Computed values

With optB88-vdW, we obtain for the (110) facet of intermetallic LiRuGa₂ (Fm-3m) (4.3 Å film) a mean density of states in a window of roughly ±0.2 eV centred on EF of 0.570 states/eV per atom. With PBE+D2, we obtain for the (100) facet of calcium iron cobalt phosphide (CaFeCoP₂) (I-4m2) (7.6 Å film) (remark: doubtful) a mean density of states in a window of roughly ±0.2 eV centred on EF of 0.944 states/eV per atom. With vdW-DF-cx, we obtain for a (001) film of TiGeSi (about 9 Å thick (on the ordered crystal's own axes)) a mean density of states in a window of roughly ±0.2 eV centred on EF of 0.800 states/eV per atom. Calculations on the (11-20) facet of Si₂CGe (P3m1) (5.1 Å film) with DFT-PBEsol yield a mean density of states in a window of roughly ±0.2 eV centred on EF of 0.374 states/eV per atom. Calculations on the (001) facet of lithium titanium oxide (LiTiO₂) (I4₁/amd) (8.4 Å film) with r2SCAN+rVV10 yield a mean density of states in a window of roughly ±0.2 eV centred on EF of 0.230 states/eV per atom. Calculations on TiVO4 (I-4m2) with DFT (LDA) yield a mean density of states in a window of roughly ±0.2 eV centred on EF of 0.536 states/eV per atom, a spin polarization ratio near the Fermi energy of 91.46 % and a maximum site-projected spin moment of 1.031 Bohr magnetons. With DFT-PBEsol, we obtain for the (110) surface of LiAg2Ge (Fm-3m) (9.1 Å film) a mean density of states in a window of roughly ±0.2 eV centred on EF of 0.332 states/eV per atom. Calculations on the (110) facet of intermetallic LiPd₂Sn (Fm-3m) (9.0 Å film) with RPBE (remark: doubtful) yield a mean density of states in a window of roughly ±0.2 eV centred on EF of 0.335 states/eV per atom. Calculations on the (100) facet of intermetallic Ta₂Ga₃ (P4/m) (22.1 Å film) with DFT-r2SCAN yield a mean density of states in a window of roughly ±0.2 eV centred on EF of 0.448 states/eV per atom. Calculations on the (100) facet of ordered PtGe₀.₅Si₀.₅ (Pmn2₁) (7.3 Å film) with PW91 (remark: doubtful) yield a mean density of states in a window of roughly ±0.2 eV centred on EF of 0.407 states/eV per atom. With DFT (LDA), we obtain for an ultrathin sheet of niobium tin sulfide (NbSnS₄) (C2/m) (2 layers) a mean density of states in a window of roughly ±0.2 eV centred on EF of 0.433 states/eV per atom. Calculations on the (0001) facet of platinum silicide (Pt₂Si₃) (P6₃/mmc) (12.1 Å film) with DFT-PBEsol yield a mean density of states in a window of roughly ±0.2 eV centred on EF of 0.304 states/eV per atom. With DFT-PBE, we obtain for the (100) facet of epsilon-Ti₂N (7.4 Å film) a mean density of states in a window of roughly ±0.2 eV centred on EF of 1.202 states/eV per atom. Calculations on ordered NiGe₀.₅Si₀.₅ (Pmc2₁) with optB86b-vdW yield a mean density of states in a window of roughly ±0.2 eV centred on EF of 0.276 states/eV per atom. Calculations on the (100) facet of intermetallic TiMo₅ (P2/m) (5.5 Å film) with DFT-PBE yield a mean density of states in a window of roughly ±0.2 eV centred on EF of 1.246 states/eV per atom. Calculations on the (10-10) facet of hexagonal close-packed Ni (4.2 Å film) with r2SCAN+rVV10 yield a mean density of states in a window of roughly ±0.2 eV centred on EF of 1.313 states/eV per atom, a spin polarization ratio near the Fermi energy of -77.97 % and a maximum site-projected spin moment of 0.858 Bohr magnetons. Calculations on a (010) film of PdNiGeSi (about 12 Å thick (on the ordered crystal's own axes), with Ta for the outermost Ge) with DFT-PBE yield a mean density of states in a window of roughly ±0.2 eV centred on EF of 0.592 states/eV per atom, a spin polarization ratio near the Fermi energy of 28.14 % and a maximum site-projected spin moment of 0.568 Bohr magnetons. Calculations on the (010) facet of intermetallic FeCoNi (Imm2) (5.3 Å film) with DFT-PBEsol yield a mean density of states in a window of roughly ±0.2 eV centred on EF of 1.207 states/eV per atom, a spin polarization ratio near the Fermi energy of -71.73 % and a maximum site-projected spin moment of 2.851 Bohr magnetons. With LDA (VWN), we obtain for the (111) surface of NiSi2 (Fm-3m) (15.7 Å film) a mean density of states in a window of roughly ±0.2 eV centred on EF of 0.333 states/eV per atom. Calculations on the (111) facet of ruthenium phosphide (Ru₂P) (Fm-3m) (6.3 Å film) with DFT-PBEsol yield a mean density of states in a window of roughly ±0.2 eV centred on EF of 1.427 states/eV per atom. With r2SCAN+D3(BJ)-ATM, we obtain for the (100) surface of TiAl2 (Cmmm) (9.8 Å film) a mean density of states in a window of roughly ±0.2 eV centred on EF of 0.575 states/eV per atom. With DFT (LDA), we obtain for the (100) facet of B27 TiSi (9.8 Å film) a mean density of states in a window of roughly ±0.2 eV centred on EF of 0.573 states/eV per atom. Calculations on the (110) facet of fcc Ir (Fm-3m) (6.8 Å film) with revPBE yield a mean density of states in a window of roughly ±0.2 eV centred on EF of 1.553 states/eV per atom. With DFT-PBE, we obtain for MnP-type IrSi (Pnma) a mean density of states in a window of roughly ±0.2 eV centred on EF of 0.367 states/eV per atom.